DFT results

Formula & Space group & System & Functional & Remark & Result \\
\hline
InCuAu3 & - & (100)-oriented film, about 8 Å thick (on the ordered crystal's own axes) & DFT (LDA) & - & density of states within about 0.2 eV of the Fermi level 0.344 states/eV per atom \\
Ba3CuIn & C2/m & (010) surface, 8.6 Å film & PET-OMAD-S (machine-learned potential) & - & surface energy 0.22 J/m2 \\
Ru5Sc6Ge & Immm, orthorhombic & - & DFT-HSE06 & - & density of states within about 0.4 eV of the Fermi level 0.311 states/eV per atom \\
Mo2TaTi & P4mm, tetragonal & (110) surface, 6.7 Å film & mBEEF & - & work function 4.69 eV \\
VTi9Si6 & P312, trigonal & neutral oxygen interstitial, 32-atom cell & r²SCAN+rVV10 & - & density of states within about 0.4 eV of the Fermi level 0.586 states/eV per atom \\
Ga7P3As3Sb & Cm, monoclinic & neutral phosphorus-on-arsenic antisite defect (site 2 of 3), 42-atom cell, from the pure elements & MACE-MPA-0+D3(BJ) (machine-learned potential) & - & formation energy -0.23 eV \\
Cr4Mo3V2 & P-3m1, trigonal & (10-10) surface, 7.3 Å film & DFT-r2SCAN & - & density of states within about 0.2 eV of the Fermi level 0.909 states/eV per atom \\
V2Y2O7 & C2/m, monoclinic & (110) surface, 16.0 Å film & optPBE-vdW & doubtful: it includes the strain energy of another functional's geometry & surface energy 1.05 J/m2 \\
WCo2Si2 & I4/mmm, tetragonal & (100) surface, 5.3 Å film & DFT-HSE06 & - & density of states within about 0.2 eV of the Fermi level 0.415 states/eV per atom \\
YRh2Zn3 & P6/mmm & Ag substituting for Rh, 1 in 12 & r²SCAN-L & - & density of states within about 0.4 eV of the Fermi level 0.571 states/eV per atom \\
Zn4Ca5Sr & P4/mmm, tetragonal & - & DFT-PBEsol & - & volume 27.6 Å³/atom \\
β-Ge3N4 & P63/m & Ir substituting for Ge, 1 in 18 & r²SCAN+rVV10 & - & net spin moment of the cell 1 μB; largest spin moment on one atom 0.369 μB \\
Si7C & I-42m, tetragonal & boron on the carbon site, 1 in 8 & DFT-HSE06 & doubtful: it includes the strain energy of another functional's geometry & substitution energy 0.54 eV \\
MgZnTe2 & I-42d & (110) surface, 15.5 Å film & PBEsol+D3(BJ) & - & electron affinity 3.59 eV \\
ScLaO3 & P21/m, monoclinic & neutral lanthanum-on-scandium antisite defect, 30-atom cell, from the pure elements & DFT-PBEsol & - & formation energy 1.28 eV \\
In3Rh2La3 & P-62m, hexagonal & (10-10) surface, 6.6 Å film & r²SCAN+SOC & - & work function 3.10 eV \\